DFT results

When initially bare NiAl(110), after adsorbing 17.3 O per nm² (0.92 nm² cell) is calculated with RPBE//r²SCAN+rVV10 (remark: a rebuilt layer, which a real surface needn't reach; r2SCAN+rVV10 missed its lab check on level shifts; r2SCAN+rVV10's magnetism here may be an artefact), the φ is 5.85 eV and the work-function difference, modified minus unmodified surface is 1.23 eV.
When an N dangling bond (backed by three Ga) with S in place of the N near the interface of SiO2 on the polar faces of GaN (1.0 Å into the GaN from interface 2, the N face, (000-1), of GaN against SiO2) is calculated with HISS (remark: one site in one model; the defect moves or rebonds away from this site; the same calculation in HSE06 missed its lab check), the trap energy E_T − E_V for the +2/+1 transition, with respect to the GaN valence band is 0.10 eV.
We ran PBE0-D3(BJ)/SMD//B3LYP-D4 on Si–H bond breaking by F⁻ attack on Si(GeH3)(SiH3)(OH)-H in water (cluster model for SiGe) (3 further explicit waters, etchant at 1 mol/L, associative path) (remark: this method missed its lab check; no saddle was found, so a constrained structure stands in for it) and found that its Gibbs free energy change ΔG on going from the separated reactants to the second TS (Si–H scission) at 25 °C is 82.6 kJ mol⁻¹.
We ran r²SCAN ΔSCF on r²SCAN+rVV10 geometries on a C atom (in C10H26HfN3; bonded to 2 H, N and C; one of 5 alike) of the adsorbed product of the step O-Hf(NEt2)3* → O-Hf(NHEt)(NEt2)2* + CH2=CH2 (earlier: Hf(NEt2)4 binds at O-H and loses NEt2 as HNEt2) on α-cristobalite SiO2(101) slab with single (Q3) silanols at a coverage of 4.9 nm⁻² (coverage 0.61 per nm²) (remark: its lab check passed, but had no case like this; the product may have lower forms) and found that its BE(C 1s) relative to E_vac of the surface prior to adsorption (single-line experimental calibration) is 290.74 eV.
We ran r2SCAN meta-GGA on an H atom (neighbours Ga at 1.64 Å (which has 3 O), In at 1.98 Å (4 O); nearest O at 2.64 and 2.73 Å) at an O vacancy holding two H (charge 0; as two H on metals; the missing O was bonded to 2 In and 1 Ga; nearest metals Ga at 1.7 Å, In at 2.0 Å, In at 2.4 Å, Ga at 3.3 Å and Zn at 3.8 Å) in reduced-density amorphous InGaZnO4 (ρ = 4.75 g cm⁻³) (remark: such values missed their lab check, which had only other elements; a learned potential made the glass) and found that its quadrupolar coupling C_Q(²H) is 0.082 MHz and its EFG asymmetry parameter η is 0.03.
When gaseous BH2(SiH3) (name: (silyl)borane) is calculated with binary-encounter-Bethe (BEB) theory on Hartree-Fock orbitals with an ωB97M-V threshold (remark: not checked against measurements), the total electron impact ionisation cross-section at 100 eV is 6.71 Å², the total electron impact ionisation cross-section at 200 eV is 4.98 Å², the total electron impact ionisation cross-section at 500 eV is 2.77 Å² and the total electron impact ionisation cross-section at 1000 eV is 1.65 Å².
We ran r²SCAN+rVV10 on vacancy-compensated Si-doped Al0.67Sc0.33N in the layered hexagonal phase, kept flat, with 12.5% Si and 4.17% vacancies per cation site (stress-free, one quasi-random Al24Sc16Si6N48 cell) and found that its effective coordination number of nitrogen is 4.1 and its average bond length of N is 1.971 Å.
We ran r2SCAN meta-GGA on P at the Σ9 (114)[1-10] symmetric tilt grain boundary in fcc Ir (substituting for Ir 0.3 Å from the boundary plane, one solute atom per 1.25 nm²) (remark: this method missed its lab check; the solute relaxes over 1 Å off that site) and found that its segregation energy ΔE_seg from a bulk Ir substitutional site (negative if bound) is -1.46 eV.
We ran ωB97M-V//ωB97X-D3(BJ) on the gas-phase dissociation MnMe(CO)⁺ → Mn(CO) + CH3⁺ (remark: not checked against measurements; a ligand is only loosely held, with no true bond) and found that its D(0 K) is 5.18 eV.
We ran rev-vdW-DF2 on an ordered monolayer of the alkyne C20H38 (R-C≡CH → RCC* + ½ H2, R = octadecyl) on bare Au(111) (5.49 molecules per nm², 2 per cell) (remark: this kind of calculation missed its lab check; without the herringbone reconstruction) and found that its d_SAM (top uncoated-surface atom to top adsorbate atom, excl. H) is 24.2 Å.
When the reaction C2H4* + O* → CH2CH* + OH* on Mo(321) is calculated with RPBE//rev-vdW-DF2, the energy barrier measured from the isolated adsorbed reactants is 1.30 eV.
We ran r2SCAN meta-GGA on an O atom (neighbours Ga at 1.85 Å (which has 3 O), Ga at 1.91 Å (5 O), Zn at 1.95 Å (4 O); 2.86 Å from the defect) at an O vacancy (charge +1; the missing O was bonded to 3 Ga; nearest metals Ga at 1.7 Å, Ga at 1.8 Å, Ga at 2.3 Å, Ga at 3.4 Å and Ga at 3.4 Å) in amorphous Ga-Zn mixed oxide with a molar Ga-to-Zn ratio of 5:1 (remark: a learned potential made the glass; this form is never the stable one in HSE06) and found that its s-orbital spin population in the atom's PAW sphere is 0.007 electrons and its p component of the local spin magnetization in the PAW sphere is 0.069 electrons.